{"formula": "trigonal Zn2SSe", "sg": "P3m1", "case": "uniaxially strained by +3% along [11-20]", "xc": "DFT-PBE", "energy relative to the unstrained structure [meV/atom]": 4.338, "axial stress under uniaxial loading (tensile positive) [GPa]": 2.254}
{"formula": "monoclinic ZrTi3O8", "sg": "P2/m", "case": "-1% (010) biaxial strain", "xc": "rigid-ion Morse (force field)", "energy relative to the unstrained structure [meV/atom]": 3.063, "avg. in-plane stress (+ = tension) [GPa]": -4.509}
{"formula": "rhombohedral Sc2InGaO6", "sg": "R3", "case": "uniaxially strained by -0.75% along [11-20]", "xc": "DFT-PBE", "energy relative to the unstrained structure [meV/atom]": 0.458, "axial stress under uniaxial loading (tensile positive) [GPa]": -1.505}
{"formula": "TiSiO4", "sg": "P2", "case": "+1.5% uniaxial strain along [001]", "xc": "DFT-PBEsol", "energy relative to the unstrained structure [meV/atom]": 0.466, "axial stress under uniaxial loading (tensile positive) [GPa]": 0.627}
{"formula": "HfSeTe", "case": "freestanding sheet, biaxial strain ε∥ = +2.4%", "xc": "SevenNet-0 (machine-learned potential)", "energy relative to the unstrained structure [meV/atom]": 6.709, "average in-plane stress (tensile positive) [N/m]": 0.986}
{"formula": "trigonal W2NbCrN4", "sg": "P3m1", "case": "-1% (0001) biaxial strain", "xc": "PET-OMat-S (machine-learned potential)", "energy relative to the unstrained structure [meV/atom]": 4.202, "avg. in-plane stress (+ = tension) [GPa]": -6.782}
{"formula": "monoclinic Ca2SiO4 (dicalcium silicate)", "sg": "P2_1/c", "case": "uniaxially strained by -1.5% along [100]", "xc": "rigid-ion Morse (force field)", "energy relative to the unstrained structure [meV/atom]": 1.153, "axial stress under uniaxial loading (tensile positive) [GPa]": -1.756}
{"formula": "trigonal YScAlN3", "sg": "P3m1", "case": "+0.5% (0001) biaxial strain", "xc": "MACE-MPA-0 (machine-learned potential)", "energy relative to the unstrained structure [meV/atom]": 0.760, "avg. in-plane stress (+ = tension) [GPa]": 2.084}
{"formula": "ZrSnSe4", "case": "freestanding sheet, biaxial strain ε∥ = +3%", "xc": "PET-OMat-S+D3(BJ) (machine-learned potential)", "energy relative to the unstrained structure [meV/atom]": 15.52, "average in-plane stress (tensile positive) [N/m]": 1.847}
{"formula": "orthorhombic InGaP2", "sg": "Pmn2_1", "case": "uniaxially strained by -2% along [100]", "xc": "GFN1-xTB (tight binding)", "energy relative to the unstrained structure [meV/atom]": 2.671, "axial stress under uniaxial loading (tensile positive) [GPa]": -1.823}
{"formula": "rhombohedral NiZnTi2O6", "sg": "R3", "case": "-3% strain along [1-100], no Poisson relaxation", "xc": "SevenNet-0 (machine-learned potential)", "energy relative to the unstrained structure [meV/atom]": 8.028, "axial stress under uniaxial loading (tensile positive) [GPa]": -8.287}
{"formula": "monoclinic PtPdNi2Ge4", "sg": "Pm", "case": "under biaxial strain of +2.4% in the (001) plane, other dimensions fixed", "xc": "MACE-MPA-0 (machine-learned potential)", "energy relative to the unstrained structure [meV/atom]": 14.31, "avg. in-plane stress (+ = tension) [GPa]": 5.917}
{"formula": "HfZr3O8", "sg": "P1", "case": "-4.5% biaxial strain in the (001) plane, other dimensions held", "xc": "DFT-PBE", "energy relative to the unstrained structure [meV/atom]": 81.49, "avg. in-plane stress (+ = tension) [GPa]": -24.47}
{"formula": "Ga4Se3S", "sg": "P3m1", "case": "+2% biaxial strain in the (0001) plane, other dimensions held", "xc": "PET-OMat-S+D3(BJ) (machine-learned potential)", "energy relative to the unstrained structure [meV/atom]": 6.928, "avg. in-plane stress (+ = tension) [GPa]": 2.234}
{"formula": "rhombohedral TiSn3S8", "sg": "R-3m", "case": "uniaxially strained by +1% along [1-100]", "xc": "DFT-PBEsol", "energy relative to the unstrained structure [meV/atom]": 0.362, "axial stress under uniaxial loading (tensile positive) [GPa]": 0.615}
{"formula": "monoclinic B6N5P", "sg": "Cm", "case": "+1% (010) biaxial strain", "xc": "DFT-PBEsol", "energy relative to the unstrained structure [meV/atom]": 3.311, "avg. in-plane stress (+ = tension) [GPa]": 8.056}
{"formula": "H2CdGeO4", "sg": "Pm", "case": "-0.5% biaxial strain in the (001) plane", "xc": "MACE-MPA-0 (machine-learned potential)", "energy relative to the unstrained structure [meV/atom]": 0.303, "avg. in-plane stress (+ = tension) [GPa]": -1.037}
{"formula": "orthorhombic Pb3Sn3STe5", "sg": "Pmmm", "case": "uniaxially strained by +0.75% along [001]", "xc": "DFT-r2SCAN", "energy relative to the unstrained structure [meV/atom]": 0.292, "axial stress under uniaxial loading (tensile positive) [GPa]": 0.398}
{"formula": "cubic WN2 (tungsten dinitride)", "sg": "Fd-3m", "case": "uniaxially strained by +3% along [001]", "xc": "PET-MAD-S 1.6 (machine-learned potential)", "energy relative to the unstrained structure [meV/atom]": 3.079, "axial stress under uniaxial loading (tensile positive) [GPa]": 1.276}
{"formula": "spinel cobalt(II,III) oxide", "case": "under biaxial strain of -4.5% in the (001) plane, other dimensions fixed", "xc": "DFT-PBE", "remark": "doubtful", "energy relative to the unstrained structure [meV/atom]": 62.84}
{"formula": "tetragonal Ru2Ge3", "sg": "P-4c2", "case": "+1.5% (001) biaxial strain", "xc": "SevenNet-0 (machine-learned potential)", "energy relative to the unstrained structure [meV/atom]": 3.634, "avg. in-plane stress (+ = tension) [GPa]": 2.442}
{"formula": "cubic NiCo2S4 (nickel cobalt sulfide)", "sg": "Fd-3m", "case": "uniaxially strained by -0.8% along [110]", "xc": "PET-OMat-S (machine-learned potential)", "energy relative to the unstrained structure [meV/atom]": 0.003, "axial stress under uniaxial loading (tensile positive) [GPa]": -0.740}
{"formula": "Sc2Zn2CP2", "sg": "P-6m2", "case": "-3.6% biaxial strain in the (0001) plane", "xc": "PW91", "remark": "doubtful: it includes the strain energy of another functional's geometry", "energy relative to the unstrained structure [meV/atom]": 32.26}
{"formula": "trigonal TiSn2S4Se2", "sg": "P3m1", "case": "+6.75% shear deformation between [1-100] and [0001]", "xc": "rev-vdW-DF2", "energy relative to the unstrained structure [meV/atom]": 3.621, "shear stress component [GPa]": 0.807}